Simulation summary

a slab model of the orthorhombic Pca21 Hf0.5Zr0.5O2 (001) surface (free-standing, 3 cation layers) (polarized along c, alternating planes of hafnium and zirconium, F⁻ attached to the positive face and fluorine substituted for oxygen on the negative face, 1 of each per 26 Å²) was studied in r2SCAN on r2SCAN+rVV10 geometries (remark: not checked against measurements; the bare film is only metastable), where its E(modified film + released H2O) − E(bare film + consumed HF), per pair of charges added to the faces equals -4.133 eV.
Within r2SCAN on r2SCAN+rVV10 geometries, a slab model of the orthorhombic Pca21 ZrO2 (011) surface (free-standing, 8 cation layers) (polar axis along c, 2 O per surface replaced by 2 F each, per 38 Å² cell) (remark: not checked against measurements; includes the effect of the field from its faces' net charge; the bare film is only metastable; it may have no barrier to the lower form; only metastable) is found to have a ΔE_rxn per O exchanged for 2 F (clean-slab reference, HF consumed, H2O formed, negative if favored) of -2.434 eV.
Within PBEsol on r2SCAN+rVV10 geometries, a slab model of the orthorhombic Pca21 HfO2 (010) surface (free-standing, 6 cation layers) (polar axis [001], 1 added O (peroxo) per side per 26 Å² cell) (remark: not checked against measurements; the bare film is only metastable) is found to have a peroxide formation energy per added O, referenced to the clean slab and O2 (negative = exothermic) of 0.073 eV.